DFT results

B2 GaCo [Pm-3m], uniaxial strain ε = +1.2% along [001] by DFT-r2SCAN (remark: doubtful: the average over energy may be far from the value at the Fermi level itself, and can even change the other way) -> N(E) within ~0.2 eV of EF 0.606 states/eV per atom
Hf3Zr3GeSi2 [P-62m], +1.5% biaxial strain in the (11-20) plane, other dimensions held by mBEEF -> N(E) within ~0.2 eV of EF 0.560 states/eV per atom
ordered PbSi0.25Ge0.75 [Pmm2] by DFT-r2SCAN -> N(E) within ~0.2 eV of EF 0.447 states/eV per atom
Al2Ir2La [I4/mmm] by DFT-PBEsol -> N(E) within ~0.2 eV of EF 0.510 states/eV per atom, polycrystalline shear modulus in the Voigt-Reuss-Hill approximation 55.54 GPa, isotropic Young's modulus in the Voigt–Reuss–Hill (VRH) scheme 145.2 GPa, stiffness matrix element C11 201.8 GPa, stiffness matrix element C12 104.4 GPa, stiffness matrix element C13 85.45 GPa
GaHf2N [R-3m] by TPSS -> N(E) within ~0.2 eV of EF 0.356 states/eV per atom, average vF 5.257 10⁵ m/s
BiInZr4 [Cmmm] by WC -> N(E) within ~0.2 eV of EF 0.814 states/eV per atom
Ga2HfFeMn [I-4m2], lattice fixed to that of MnFeHfSi2 by DFT-PBEsol -> N(E) within ~0.2 eV of EF 0.559 states/eV per atom, spin polarisation near the Fermi level -12.70 %, largest atomic spin magnetic moment 2.157 Bohr magnetons, uniaxial magnetocrystalline anisotropy constant Ku (positive for easy axis) 2.920 MJ/m³, orbital contribution to the magnetic moment of the most magnetic element 0.011 Bohr magnetons
CuV2Ge [Ama2] by DFT-r2SCAN (remark: doubtful) -> N(E) within ~0.2 eV of EF 0.814 states/eV per atom
Hf4C3O [R-3m], lattice fixed to that of Ti4C3O by r²SCAN+D3(BJ)-ATM -> N(E) within ~0.2 eV of EF 0.227 states/eV per atom
Cr7V [I4/mmm], at 6 GPa by DFT-HSE06 -> N(E) within ~0.2 eV of EF 0.422 states/eV per atom
WHfSnS6 [P3m1] by rev-vdW-DF2 -> N(E) within ~0.2 eV of EF 0.209 states/eV per atom
InB4N2Sb3 [R3m] by DFT-r2SCAN -> N(E) within ~0.2 eV of EF 0.162 states/eV per atom
FeLaKCl6 [P312], lattice fixed to that of KYFeCl6 by DFT-PBEsol -> N(E) within ~0.2 eV of EF 0.915 states/eV per atom, spin polarisation near the Fermi level -100 %, largest atomic spin magnetic moment 3.465 Bohr magnetons
Ag6HgGa [P4/mmm] by DFT-HSE06 -> N(E) within ~0.2 eV of EF 0.288 states/eV per atom
CuCo4Ta [F-43m] by DFT (LDA) -> N(E) within ~0.2 eV of EF 1.363 states/eV per atom, spin polarisation near the Fermi level -52.60 %, largest atomic spin magnetic moment 0.736 Bohr magnetons
La3B2C2As2 [C2/m] by HSE12 -> N(E) within ~0.2 eV of EF 0.174 states/eV per atom
Ba2CoAuN [P4/mmm], +1% biaxial strain in the (001) plane, other dimensions held by MGGAC -> N(E) within ~0.2 eV of EF 0.461 states/eV per atom
Ga2CuFe [P4/mmm] by DFT-r2SCAN (remark: doubtful: it relaxed to a cell whose proportions differ from the given one's by over 8%) -> N(E) within ~0.2 eV of EF 0.345 states/eV per atom, average vF 6.062 10⁵ m/s, spin polarisation near the Fermi level -19.53 %, largest atomic spin magnetic moment 2.467 Bohr magnetons
Cu5Ru2Ni [Pmmm] by DFT-PBEsol -> N(E) within ~0.2 eV of EF 0.909 states/eV per atom
A15 Nb3Sn [Pm-3n], -2% biaxial strain in the (110) plane by HSE12s (remark: doubtful: the cells may differ in a second way, such as a distortion that only some of them made, so their differences needn't come from the stated change) -> N(E) within ~0.2 eV of EF 0.912 states/eV per atom
Ba4Zn2Al [R-3m] by DFT-HSE06 -> N(E) within ~0.2 eV of EF 0.742 states/eV per atom, polycrystalline shear modulus in the Voigt-Reuss-Hill approximation 10.33 GPa, isotropic Young's modulus in the Voigt–Reuss–Hill (VRH) scheme 25.24 GPa, stiffness matrix element C11 30.35 GPa, stiffness matrix element C12 12.26 GPa, stiffness matrix element C13 5.80 GPa
Bi2Cr2Ra [I4/mmm], at 0.5 GPa by DFT-r2SCAN -> N(E) within ~0.2 eV of EF 0.485 states/eV per atom, largest atomic spin magnetic moment 3.976 Bohr magnetons
A15 IrTi3, uniaxial strain ε = +0.75% along [110] by revTPSS (remark: doubtful: the cells may differ in a second way, such as a distortion that only some of them made, so their differences needn't come from the stated change) -> N(E) within ~0.2 eV of EF 1.230 states/eV per atom
La3HgO [Pm-3m] by DFT-r2SCAN -> N(E) within ~0.2 eV of EF 0.658 states/eV per atom
Ni2Co4Ir [R3m], (0001)-plane biaxial strain: -3% by DFT-r2SCAN -> N(E) within ~0.2 eV of EF 0.887 states/eV per atom, spin polarisation near the Fermi level -56.11 %, largest atomic spin magnetic moment 1.906 Bohr magnetons, ΔE vs. the undeformed cell 37.82 meV atom⁻¹, average in-plane stress (σxx + σyy)/2 (tensile > 0) -18.33 GPa
YHg2Ga2 [I4/mmm] by LDA (VWN) -> N(E) within ~0.2 eV of EF 0.249 states/eV per atom
Al5Cu4Rh [C2/m], (010)-plane biaxial strain: +4.5% by DFT-HSE06 -> N(E) within ~0.2 eV of EF 0.237 states/eV per atom, ΔE vs. the undeformed cell 38.05 meV atom⁻¹, average in-plane stress (σxx + σyy)/2 (tensile > 0) 8.342 GPa
Ni3CoPtFe5 [P4mm], (001)-plane biaxial strain: +1.6% by optB88-vdW -> N(E) within ~0.2 eV of EF 0.881 states/eV per atom, spin polarisation near the Fermi level -57.52 %, largest atomic spin magnetic moment 2.677 Bohr magnetons
GaZnTiZr [I-4m2], (001)-plane biaxial strain: -2.4% by AM05 -> N(E) within ~0.2 eV of EF 0.790 states/eV per atom, average vF 3.537 10⁵ m/s
ordered Sr0.25Ca0.75Au [P3m1] by DFT-r2SCAN -> N(E) within ~0.2 eV of EF 0.435 states/eV per atom, polycrystalline shear modulus in the Voigt-Reuss-Hill approximation 6.80 GPa, isotropic Young's modulus in the Voigt–Reuss–Hill (VRH) scheme 19.03 GPa, stiffness matrix element C11 61.95 GPa, stiffness matrix element C12 49.33 GPa, stiffness matrix element C13 18.74 GPa
Tl2SnGeP4 [Fmm2] by DFT (LDA) -> N(E) within ~0.2 eV of EF 0.209 states/eV per atom
purple plague (AuAl2) [Fm-3m], +2% uniaxial strain along [110], other dimensions held by DFT-r2SCAN -> N(E) within ~0.2 eV of EF 0.296 states/eV per atom, average vF 11.11 10⁵ m/s, ΔE vs. the undeformed cell 3.747 meV atom⁻¹, stress along the uniaxial loading direction (positive for tension) 3.374 GPa